DFT results

Calculations on the 193Ir Mössbauer spectrum of Hf3Ti2Ir3 [P63/mcm] with DFT-r2SCAN yield an Ir Mössbauer ΔEQ of 0.31 mm/s, a Vzz at the Ir nucleus of 2.01 ×10²¹ V/m² and an asymmetry parameter of the electric field gradient at Ir of 0.13. Calculations on Au-197 Moessbauer spectrometry of cubic Lu₃Au₃Sb₄ [I4̄3d] with DFT-r2SCAN yield an Au Mössbauer ΔEQ of 0.22 mm/s, a Vzz at the Au nucleus of 2.04 ×10²¹ V/m² and an asymmetry parameter of the electric field gradient at Au of 0.00. Calculations on Au-197 Moessbauer spectrometry of tetragonal Pd₂CuAgAu₄ [P4/mmm] with DFT-r2SCAN yield an Au Mössbauer ΔEQ of -0.24 mm/s and a Vzz at the Au nucleus of -2.21 ×10²¹ V/m². With DFT-r2SCAN, we obtain for the 193Ir Mössbauer spectrum of TiMnNi2Ir2Al2 [P-4m2] an Ir Mössbauer ΔEQ of -1.14 mm/s, a Vzz at the Ir nucleus of -7.28 ×10²¹ V/m² and an asymmetry parameter of the electric field gradient at Ir of 0.34. With DFT-r2SCAN, we obtain for Ir-193 Moessbauer spectrometry of orthorhombic Sr₂FeIr₂ [Immm] an Ir Mössbauer ΔEQ of -3.66 mm/s, a Vzz at the Ir nucleus of -21.9 ×10²¹ V/m² and an asymmetry parameter of the electric field gradient at Ir of 0.72. Calculations on the 193Ir Mössbauer spectrum of Ti2IrPt [P4/mmm] with DFT-r2SCAN yield an Ir Mössbauer ΔEQ of 0.77 mm/s, a Vzz at the Ir nucleus of 5.00 ×10²¹ V/m² and an asymmetry parameter of the electric field gradient at Ir of 0.00. With DFT-r2SCAN, we obtain for Au-197 Moessbauer spectrometry of monoclinic KAu(NO₃)₄ [P2₁/c] an Au Mössbauer ΔEQ of 0.61 mm/s, a Vzz at the Au nucleus of 5.66 ×10²¹ V/m² and an asymmetry parameter of the electric field gradient at Au of 0.22. With DFT-r2SCAN, we obtain for Au-197 Moessbauer spectrometry of orthorhombic LaMgAuAl₂ [Imm2] an Au Mössbauer ΔEQ of 1.42 mm/s, a Vzz at the Au nucleus of 12.5 ×10²¹ V/m² and an asymmetry parameter of the electric field gradient at Au of 0.66. Calculations on Au-197 Moessbauer spectrometry of tetragonal ZrRh₂Au [P4/mmm] with DFT-r2SCAN yield an Au Mössbauer ΔEQ of -0.88 mm/s, a Vzz at the Au nucleus of -8.25 ×10²¹ V/m² and an asymmetry parameter of the electric field gradient at Au of 0.00. With DFT-r2SCAN, we obtain for Ir-193 Moessbauer spectrometry of orthorhombic CuCoIrS₄ [Imma] an Ir Mössbauer ΔEQ of -1.99 mm/s, a Vzz at the Ir nucleus of -12.7 ×10²¹ V/m² and an asymmetry parameter of the electric field gradient at Ir of 0.30. With DFT-r2SCAN, we obtain for Au-197 Moessbauer spectrometry of hexagonal YAu₂In [P6₃/mmc] an Au Mössbauer ΔEQ of -0.60 mm/s, a Vzz at the Au nucleus of -5.70 ×10²¹ V/m² and an asymmetry parameter of the electric field gradient at Au of 0.00. With DFT-r2SCAN, we obtain for the 193Ir Mössbauer spectrum of FeNi4Ir2 [C2/m] an Ir Mössbauer ΔEQ of -0.61 mm/s, a Vzz at the Ir nucleus of -3.46 ×10²¹ V/m² and an asymmetry parameter of the electric field gradient at Ir of 0.95.